DFT results

At the DFT-PBEsol level, Co1 Ga1 Nb1 Rh1 (space group F-43m) shows a net moment of 0.48 μB per atom.
At the r2SCAN+rVV10 level, a (110)-oriented surface of Co3 Ir4 Ru1 (space group P4/mmm) (9.3 Å film) (remark: doubtful) shows a net moment of 0.97 μB per atom.
At the DFT-r2SCAN level, a (010) film of CrIrNi (about 8 Å thick (on the ordered crystal's own axes), with Mn for the outermost Cr) (remark: doubtful) shows a net moment of 0.62 μB per atom.
According to DFT-r2SCAN, Co2 Cu2 Ni3 (space group I4mm) has a net moment of 0.81 μB per atom.
At the DFT (LDA) level, a slab cut parallel to the (110) plane of I3 In1 Mn1 (about 8 Å thick (on the ordered crystal's own axes)) (remark: not the ground state) shows a net moment of 1.00 μB per atom.
According to DFT-r2SCAN, the (11-20) surface of InMnVF6 (space group P312) (5.5 Å film) has a net moment of 0.78 μB per atom.
At the DFT-HSE06 level, a slab cut parallel to the (100) plane of Co3 Si1 (about 8 Å thick, with Fe for the outermost Co) (remark: doubtful: the cells may differ in a second way, such as a distortion that only some of them made, so their differences needn't come from the stated change) shows a net moment of 1.66 μB per atom.
According to DFT-HSE06, a (010)-oriented surface of Ba1 Cr1 Cu1 Te3 (space group P2₁/m) (6.3 Å film) has a net moment of 0.50 μB per atom.